- 4H-SiC [P63mc], B on C's site next to Cl on C's site, 4H polytype, charge +1, spin 1/2, on the hexagonal site of C and the quasi-cubic site of C, about Cs symmetry, nucleus: C with 4 Si at 1.83 to 1.91 Å, 1.83 Å from the atom with the most spin, mean of 2 alike: HSE06 ¹³C Fermi contact term a 30.8 MHz, axial component b of the carbon-13 hyperfine tensor (A∥ = a + 2b) 2.15 MHz, atomic spin population (Voronoi partitioning) 0.032 electrons, s-orbital spin population in the atom's PAW sphere 0.004 electrons, p-orbital spin population in the atom's PAW sphere 0.005 electrons